DFT results

* hydroxylated monoclinic HfO2(001), with 7.6 bridging OH per nm², after adding 7.6 HF per nm², one impact of a neutral 25 eV Ar atom, incident along the normal, aimed at a point 0.1 Å from the highest Hf atom, on a line that passes 0.70 Å from F at the top and 1.99 Å from H at the top, slab at 0 K: r2SCAN molecular dynamics (remark: not checked against measurements; the total energy wasn't well conserved; one trajectory, not a mean) kinetic energy Ek of Ar after scattering from the surface 3.04 eV, Ar energy retention on reflection 12.2 %, kinetic energy of the HF ejected from the front 2.03 eV, rotational and vibrational kinetic energy of the HF ejected from the front (as it comes clear) 0.28 eV, kinetic energy of the H2O ejected from the front 0.45 eV, rotational and vibrational kinetic energy of the H2O ejected from the front (as it comes clear) 0.04 eV
* reconstructed, unterminated β-Si3N4(0001) slab, one impact of a neutral 35 eV Ar atom, incident along the normal, aimed at a point 0.1 Å from the middle of the widest gap between the top atoms, trajectory axis 0.24 Å from N sitting 1.7 Å below the top and 1.54 Å from Si sitting 1.9 Å below the top, slab temperature 0 K: r2SCAN molecular dynamics (remark: not checked against measurements; one trajectory, not a mean) kinetic energy Ek of Ar after scattering from the surface 4.32 eV, Ar energy retention on reflection 12.4 %, exit angle of the scattered Ar from the surface normal 17 degrees, deflection angle of the reflected Ar from its incoming direction 163 degrees
* GaN(0001) with 0.75 ML Cl (three per four top-layer Ga atoms), one impact of a neutral 15 eV Ar atom, normal incidence, impact parameter 1.42 Å to Cl (1.8 Å above the top) and 0.16 Å to Ga (0.1 Å below the top), slab at 0 K: r2SCAN molecular dynamics (remark: not checked against measurements; one trajectory, not a mean) kinetic energy Ek of Ar after scattering from the surface 2.29 eV, Ar energy retention on reflection 15.3 %, exit angle of the scattered Ar from the surface normal 14 degrees, deflection angle of the reflected Ar from its incoming direction 166 degrees